DFT results

At the HSE06 on r²SCAN geometries level, an O atom (bonded to 2 Ga and 1 Zn at 1.81 to 2.07 Å) in a-In–Ga–Zn–O with cation ratio In:Ga:Zn = 1:4:1 (pristine structure from quench run 3) (remark: such values missed their lab check; a learned potential made the glass) shows a ¹⁷O quadrupole coupling constant (C_Q) of 6.28 MHz.
At the HSE06 on r²SCAN geometries level, an O atom (bonded to 2 In and 2 Ga; 2.88 Å from the defect) at an O vacancy holding two H (charge 0; as two H on metals; the missing O was bonded to 2 Ga; nearest metals Ga at 1.7 Å, Ga at 1.9 Å, Ga at 2.6 Å, In at 3.4 Å and In at 3.5 Å) in amorphous In-Ga mixed oxide with a molar In-to-Ga ratio of 1:2 (remark: such values missed their lab check; a learned potential made the glass; includes a lasting rearrangement of the glass; the sign means little, as η is near 1) shows a ¹⁷O quadrupole coupling constant (C_Q) of -2.53 MHz.
At the HSE06 on r²SCAN geometries level, an O atom (bonded to 2 In and 1 Ga at 1.81 to 2.14 Å) in amorphous In-Ga-Zn oxide (In:Ga:Zn = 2:3:1) (defect-free, quenched sample 3) (remark: such values missed their lab check; a learned potential made the glass) shows a ¹⁷O quadrupole coupling constant (C_Q) of 5.25 MHz.
At the r²SCAN level, an O atom (bonded to 1 In and 3 Zn at 2.00 to 2.20 Å) in amorphous In-Zn oxide (In:Zn = 1:2) (defect-free, quenched sample 3) (remark: such values missed their lab check; a learned potential made the glass) shows a ¹⁷O quadrupole coupling constant (C_Q) of -2.84 MHz and a quadrupole asymmetry parameter η of 0.70.